[PBEsol on r2SCAN geometries] OsAl intermetallic [#221], Rh impurity, element-rich limits at μi = μi(pure element) or where a vacancy formation energy reaches zero, other compounds neglected (remark: the same calculation in r2SCAN missed its lab check): Os-rich equilibrium activation enthalpy of diffusion via V_Os, with its most stable site as the zero of energy = 4.38 eV, Q (V_Os mechanism, equilibrium, Al-rich, from the most stable site) = 3.67 eV